First-principles data

Cu2SiS3 (space group Cm) by r2SCAN -> calculated widest gap near the Fermi level 1.536 eV, calculated gap between filled and empty levels 1.536 eV [experimental value: Cu2SiS3 (phase not stated): band gap 2.56 eV]
YbHg (space group Pm3̄m), substitutional Sc impurity at the Yb site, substituted fraction x = 1/16 by r2SCAN -> substitution energy 0.4 eV
Ca₅Au₂ (001) (space group C2/c), 11.4 Å slab by HSE06 -> density of states within about 0.2 eV of the Fermi level 0.624 states/eV per atom
Pt2SnBi (space group P-6m2) by HSE06 -> density of states within about 0.4 eV of the Fermi level 0.353 states/eV per atom
Ca2Mg3Zn (space group P63/mmc), (10-10) surface, 10.6 Å film by LDA (remark: doubtful: it includes the strain energy of another functional's geometry) -> surface energy 0.8 J/m²
Cs₂MnCl₆ (110) (space group Fm3̄m), 14.3 Å slab by vdW-DF2 -> largest spin moment on one atom 2.781 μB
CdAt₂ (space group R3̄m), neutral antisite At on the Cd sublattice (site 1 of 2), 24 atoms/cell by HSE06+D3(BJ) (remark: doubtful) -> net spin moment of the cell 1 μB, largest spin moment on one atom 0.345 μB
CoMn₂S₄ (space group C2/m) by PBEsol (remark: not the ground state) -> volume 13 Å³ per atom
stannite Cu2ZnSiTe4 (space group I-42m), Ir substituting for Zn, 1 in 4 by PET-OMat-S (machine-learned potential) -> substitution energy 2.0 eV
MgSc3Ni2 (space group P4/mmm), (110) surface, 6.7 Å film by LDA (remark: doubtful) -> density of states within about 0.2 eV of the Fermi level 0.798 states/eV per atom
ordered Sn₀.₅Ge₀.₅ (space group P1̄), neutral vacant Ge site (site 2 of 3), 24 atoms/cell by PBEsol -> density of states within about 0.4 eV of the Fermi level 0.287 states/eV per atom
thallous fluoride, thin film exposing the (010) face, ≈9 Å thick, Tl → K substitution at the outermost Tl sites by r2SCAN -> ionization potential 5.0 eV
AuCu4 (space group Immm), neutral Cu vacancy (next to 1 Au and 11 Cu), 35-atom cell by HISS -> density of states within about 0.4 eV of the Fermi level 0.216 states/eV per atom
Ga₃Al₃P₄As₂ (space group Cm), neutral antisite Ga on the As sublattice (site 2 of 2), 36 atoms/cell by PBEsol (remark: doubtful) -> net spin moment of the cell 0.190 μB, largest spin moment on one atom 0.026 μB
GaAl₂AsSb₂ (space group Cm), neutral antisite Ga on the As sublattice, 36 atoms/cell by r2SCAN -> calculated widest gap near the Fermi level 0.644 eV, calculated gap between filled and empty levels 0.000 eV
Hf4CuGa (space group P4/mcc), (101) surface, 6.1 Å film by HSE06 -> density of states within about 0.2 eV of the Fermi level 0.719 states/eV per atom